Computed values

Task: estimate the OFR2 result for P on the C site in ytterbium nickel borocarbide [I4/mmm] (site fraction 1/5) (remark: doubtful: it includes the strain energy of another functional's geometry).
Answer: energy of substitution 1.10 eV

Task: estimate the rev-vdW-DF2 result for a (001)-oriented Hf₂Nb₂C₃ surface [C2/m] (d_slab = 10.7 Å) (remark: doubtful: it includes the strain energy of another functional's geometry).
Answer: surface energy 2.57 J m⁻²

Q: What does DFT-HSE06 give for a (112̄0)-oriented CsPbTlBr₆ surface [P312] (d_slab = 7.5 Å)?
A: The E_vac − E_CBM is 4.43 eV.

In experiments on Pb0.8Sn0.2Te (alloy, Fm-3m), the band gap is 0.21 eV (300 K, p-type, electrolyte contact, near-surface region, capacitance-voltage extrapolation).
Task: estimate the DFT-HSE06 result for the (100) surface of Pb4SnTe5 [Immm] (6.8 Å film) (remark: doubtful: the gap is so narrow that the bands may be crossed or inverted).
Answer: computed lowest direct band-gap energy E_dir 0.082 eV

Q: What does PET-OMat-S (machine-learned potential) give for a neutral P-on-Mg antisite defect in MgIrP [Pnma] (vs. pure elements, 24 atoms/cell)?
A: The ΔE_f is 1.94 eV.

Task: estimate the DFT-PBEsol result for a (101̄0)-oriented YScO₂ surface [R3̄m] (d_slab = 10.2 Å).
Answer: surface energy 1.17 J m⁻²

Task: estimate the DFT-PBEsol result for a (100)-oriented Rh₄Ni₅ surface [I4/mmm] (d_slab = 3.9 Å).
Answer: work function φ 4.54 eV

Q: What does DFT-HSE06 give for a neutral vacancy on the In sublattice (site 1 of 2) in MgTiCu₄In₂ [P4/mmm] (32-atom supercell)?
A: The density of states within about 0.4 eV of the Fermi energy is 0.306 states/eV per atom.

Task: estimate the DFT-PBEsol result for ScTi₃As₂ [I4mm].
Answer: density of states within about 0.4 eV of the Fermi energy 0.806 states/eV per atom

Task: estimate the DFT (LDA) result for Pb on the Al site in low-cristobalite aluminium orthophosphate (site fraction 1/4).
Answer: net μ_spin per cell 1 μB and largest local spin magnetic moment μ_spin 0.255 μB

Task: estimate the DFT-r2SCAN result for Re on the Mo site in MoNi₃ [P6₃/mmc] (site fraction 1/6).
Answer: energy of substitution 0.44 eV

Task: estimate the DFT-r2SCAN result for a neutral vacancy on the In sublattice (site 2 of 7) in In₇GaPAs₇ [P1] (vs. pure elements, 32 atoms/cell) (remark: doubtful).
Answer: ΔE_f 3.66 eV

Q: What does DFT-HSE06 give for BaGeAs2 [I-42d]?
A: The a-axis lattice constant is 7.457 Å, the unit cell dimension c is 8.191 Å, the mass per unit volume is 5.246 g cm⁻³, the average nearest-neighbor distance is 2.655 Å and the smallest interatomic separation is 2.434 Å.

Q: What does DFT-r2SCAN give for V₅InBC [Imm2]?
A: The polycrystalline shear wave velocity is 3.608 km/s and the Debye temperature derived from elastic moduli is 518.9 K.

Q: What does DFT-r2SCAN give for Pd₂AgSn₈ [C2/m]?
A: The density of states within about 0.4 eV of the Fermi energy is 0.408 states/eV per atom.

Task: estimate the DFT (LDA) result for Pb on the Sn site in TaSn₂S₄Se₂ [P3̄m1] (site fraction 1/8).
Answer: density of states within about 0.4 eV of the Fermi energy 0.310 states/eV per atom

Q: What does DFT-HSE06 give for Ga on the In site in Ti₂InN [R3̄m] (site fraction 1/7)?
A: The energy of substitution is -0.40 eV.

Q: What does DFT-PBEsol give for Pt2AgS3 [P-3m1]?
A: The B_0 is 76 GPa.

Q: What does MACE-MPA-0 (machine-learned potential) give for AlB₂N₂P [I4̄m2]?
A: The elastic constant C44 is 110.8 GPa, the ν (Hill average) is 0.257 and the Vickers hardness (empirical model) is 13.69 GPa.

Task: estimate the DFT-PBEsol result for CoPt₅ [P4/mmm].
Answer: magnetization M 0.47 Bohr magnetons per atom

Q: What does DFT-PBEsol give for a neutral Zn interstitial in Ca₂Zn₃Ga₄Al [P4̄m2] (30-atom supercell)?
A: The density of states within about 0.4 eV of the Fermi energy is 0.258 states/eV per atom.

Task: estimate the r2SCAN+SOC result for a neutral vacancy on the Zr sublattice (next to 5 Ge, 5 Ti and 5 Zr) in Zr₅Ti₅Ge₆ [Amm2] (32-atom supercell).
Answer: density of states within about 0.4 eV of the Fermi energy 0.611 states/eV per atom

Task: estimate the r2SCAN+SOC result for a (010)-oriented Cd₂ZnSeTe₂ surface [Cmc2₁] (d_slab = 7.6 Å) (remark: doubtful: it includes the strain energy of another functional's geometry).
Answer: surface energy 0.26 J m⁻²

Q: What does optB86b-vdW give for a free-standing 2D crystal of Mo₂S₂SeTe [C2/m] (1-layer) (remark: doubtful)?
A: The ionization potential is 5.23 eV.

Q: What does DFT-r2SCAN give for a neutral vacancy on the Co sublattice (site 2 of 2) in SrCo₄O₈ [R3̄m] (26-atom supercell)?
A: The density of states within about 0.4 eV of the Fermi energy is 0.449 states/eV per atom, the near-E_F spin polarization is -83.92 %, the net μ_spin per cell is 7 μB and the largest local spin magnetic moment μ_spin is 0.658 μB.

Q: What does SOGGA give for Au on the Cd site in Y₂CdGe₂ [P4/mbm] (site fraction 1/6) (remark: doubtful: it includes the strain energy of another functional's geometry)?
A: The energy of substitution is -0.29 eV.

Q: What does DFT-r2SCAN give for a neutral vacancy on the Ag sublattice (next to 8 Ag and 4 Pd) in Pd₂Ag₅ [P1̄] (28-atom supercell)?
A: The average nearest-neighbor outward relaxation at the defect site is -0.033 Å and the maximum change in position of a host atom is 0.084 Å.

In the lab, undoped GaAs (F-43m) shows a band gap of 1.4 eV (300 K).
Q: What does HSE12 give for Sb on the As site in 2H-gallium monoarsenide (site fraction 1/24)?
A: The computed largest eigenvalue gap in the neighborhood of the Fermi level is 1.654 eV and the computed energy of the lowest unoccupied state relative to the highest occupied state is 1.654 eV.

Q: What does DFT (LDA) give for a neutral vacancy on the In sublattice (site 1 of 4) in In₂SeS [Imm2] (vs. pure elements, 32 atoms/cell) (remark: doubtful: it includes the strain energy of another functional's geometry)?
A: The ΔE_f is 2.71 eV.

Q: What does DFT-HSE06 give for Nb13Rh3 [Amm2]?
A: The density of states within about 0.4 eV of the Fermi energy is 0.632 states/eV per atom.

Task: estimate the DFT-PBEsol result for a neutral vacancy on the Rh sublattice (next to 8 Al, 2 Co and 4 Rh) in RuRh₃Co₂Al₆ [P4/mmm] (48-atom supercell).
Answer: density of states within about 0.4 eV of the Fermi energy 0.405 states/eV per atom, near-E_F spin polarization 5.25 %, net μ_spin per cell 1.565 μB and largest local spin magnetic moment μ_spin 0.301 μB

Q: What does DFT (LDA) give for the (010) surface of CsRbPdSe2 [Imm2] (19.0 Å film)?
A: The computed bandgap energy is 0.28 eV.